Calculated properties

| formula | space group | theory | strongest infrared line [cm-1] | strongest infrared line's intensity [km/mol] | total infrared intensity [km/mol] | highest polar longitudinal frequency [cm-1] |
|---|---|---|---|---|---|---|
| Cr2H6In3KO14 | R-3m | r²SCAN | 898 | 3627 | 16136 | 3623 |
| CdK2Sb2Sr | Pmc21 | r2SCAN+rVV10 and r2SCAN | 124 | 256 | 840 | 168 |
| BaMo2O14P3 | Cc | r2SCAN+U and HSE06 | 1019 | 3519 | 23801 | 1227 |
| barytocalcite BaC2CaO6 | - | r²SCAN | 1466 | 2061 | 7174 | 1593 |
| ZnC6H2O4N2·2H2O | P-1 | r2SCAN+rVV10 and r2SCAN | 3389 | 4887 | 15721 | 3451 |
| BaMgS2 | Pnma | r2SCAN+rVV10 and r2SCAN | 329 | 355 | 1554 | 436 |
| NS3Sm3 | Pnma | r²SCAN | 189 | 1125 | 5835 | 598 |
| NiO4PtZn | Imma | r2SCAN+U and HSE06 | 546 | 1080 | 3164 | 675 |